First-principles data

pristine Cu(111), reaction RuCpEt(CO)2 → Ru(C5H5)(CO)2* + Et* (RuCpEt(CO)2 = dicarbonyl(cyclopentadienyl)(ethyl)ruthenium), in-plane cell area 0.88 nm²
functional: rev-vdW-DF2//r²SCAN+rVV10
remark: r2SCAN+rVV10 missed its lab check on barriers; a lower path may exist; the saddle may be that of another motion
ETS − EIS, with the adsorbed state as initial state (IS): 0.98 eV
energy of the transition state with respect to the separated reactants: 0.36 eV